1. rhombohedral HfZrC2 in R-3m: GGA-PBEsol near-Fermi-level density of states (DOS, window half-width ≈ 0.2 eV) 0.151 states/eV per atom, average band velocity magnitude at EF 5.761 10⁵ m/s
2. trigonal Au2NaClBr2 in P3m1: r²SCAN average volume per atom 23.6 Å3/atom
3. orthorhombic SiO2 in Ima2: GGA-PBEsol lattice parameter a 9.831 Å, unit-cell edge length b 8.637 Å, unit-cell parameter c 5.147 Å, calculated density 1.826 g/cm3, mean NN distance 1.615 Å, shortest O nearest-neighbour distance 1.609 Å; vs expt.: SiO2 (low-tridymite): density = 2.26 g/cm³ (298 K)
4. AlGa3Sb4 in P-43m, -3.6% biaxial strain in the (110) plane, other dimensions held: GGA-PBE mean NN distance 2.616 Å, shortest Sb nearest-neighbour distance 2.615 Å, largest Sb–ligand distance in the first coordination shell 2.643 Å
5. rhombohedral Ti4C3 in R-3m, -3% biaxial strain in the (10-10) plane: GGA-PBEsol out-of-plane strain ε⊥ for the (10-10) orientation 3.800 %
6. cubic MnGa2O4 in Fd-3m, -1.5% uniaxial strain along [110]: MACE-MPA-0+D3(BJ) (machine-learned potential) strain energy 1.262 meV per atom, applied uniaxial stress (σ > 0 for tension) -2.438 GPa
7. trigonal NiSiN2 in P3m1: GGA-PBEsol Fermi-level density of states 0.603 states/eV per atom, average band velocity magnitude at EF 2.551 10⁵ m/s
8. Al3P2As in Cm: LAK (remark: doubtful: it includes the strain energy of another functional's geometry) energy relative to the Imm2 ordering 2.250 meV per atom
9. Ruddlesden-Popper Sr3Fe2O6, -1.2% biaxial strain in the (110) plane: GGA-PBE lattice parameter a 3.884 Å, unit-cell parameter c 19.97 Å, calculated density 5.188 g/cm3, mean NN distance 2.098 Å, shortest O nearest-neighbour distance 1.930 Å, largest O–ligand distance in the first coordination shell 1.963 Å
10. tetragonal SbAlO3 in P4mm: rev-vdW-DF2 average volume per atom 11.5 Å3/atom
11. orthorhombic TiW in Cmmm, +1.5% uniaxial strain along [010]: PET-MAD-S 1.6 (machine-learned potential) average volume per atom 16.2 Å3/atom
12. hexagonal Ge3As4 in P63/m: rSCAN (remark: doubtful: it includes the strain energy of another functional's geometry) E_form 0.21 eV atom⁻¹